Simulation summary

1. tetragonal Pd3Ge (I4/mcm), neutral Pd vacancy (VPd) (12-fold site), 32-atom supercell, Ge-rich conditions: HSE06 (remark: doubtful: it includes the strain energy of another functional's geometry) formation energy 0.9 eV